DFT results

- (110)-oriented tetragonal TaN surface (space group I4$_{1}$md), 5.1 Å film: PET-MAD-S 1.6 (machine-learned potential) surface formation energy 3.12 J m-2
- monoclinic Zn$_{2}$PSb$_{2}$As (space group Cc): HSE06 (remark: doubtful) theoretical VBM–CBM gap 0.31 eV
- (010)-oriented orthorhombic Zr$_{2}$Ta$_{2}$MoC$_{5}$ surface (space group Imm2), 9.0 Å film: HISS DOS within ~0.2 eV of E$_{F}$ 0.228 states/eV per atom
- Tl$_{2}$HSBr, (100) thin film, about 12 Å thick (on the ordered crystal's own axes): r2SCAN E$_{vac}$ − E$_{CBM}$ 2.77 eV